According to r2SCAN, a neutral Te interstitial in TiSn3S6Te2 (space group P3m1) (36-atom cell) (remark: doubtful: the cells may differ in a second way, such as a distortion that only some of them made, so their differences needn't come from the stated change) has a density of states within about 0.4 eV of the Fermi energy of 0.355 states/eV per atom.
According to optPBE-vdW, a neutral W vacancy (site 3 of 3) in W3Si5C8 (space group Cm) (32-atom cell) has a density of states within about 0.4 eV of the Fermi energy of 0.181 states/eV per atom.
At the N12 level, Co-site Nb in L12 VCo3 (on 1 of 24 sublattice sites) shows a density of states within about 0.4 eV of the Fermi energy of 1.090 states/eV per atom.
At the HSEsol level, tetragonal Ca2AuCu3Ge4 (space group P-4m2) shows a density of states within about 0.4 eV of the Fermi energy of 0.314 states/eV per atom.